Crystal; Symmetry; Method; Remark; Computed bandgap [eV]
LaNaSiS4; P2_1, No. 4; hybrid DFT (HSE06); -; 3.7
Zr2CdNaF11; C2/m, No. 12; hybrid DFT (HSE06); -; 8.3
SmMnSe2O6Cl; P-1, No. 2; r²SCAN+U; 4f levels left out; 3.8
MgFeVMo3O14; P21; hybrid DFT (HSE06); -; 3.7
GdY3(PO4)4; Cm; hybrid DFT (HSE06); -; 7.8
BiTlNa2Cl6; R3, No. 146; hybrid DFT (HSE06); -; 4.6
ScY3Na4S8; R-3m, No. 166; DFT (r2SCAN); -; 2.4
C45H27EuO6; P1, No. 1; hybrid DFT (HSE06); -; 0.2
Mn2RbCs3Br9; P-3m1, No. 164; hybrid DFT (HSE06); -; 0.0
Tc2NiBa4O12; R-3m, No. 166; hybrid DFT (HSE06); -; 2.3
CdLiRb2Br5; Cmc2_1, No. 36; hybrid DFT (HSE06); -; 4.1
K4InBr4Cl; I4/m; hybrid DFT (HSE06); -; 3.9
OsPr3O7; Cmcm, No. 63; hybrid DFT (HSE06); 4f levels left out; 2.5
PaTl3S4; Cmmm, No. 65; hybrid DFT (HSE06); -; 1.1
ThNa2As2; P-3m1, No. 164; hybrid DFT (HSE06); -; 1.8
Ru6NbHf5; Immm, No. 71; DFT (r2SCAN); -; 0.0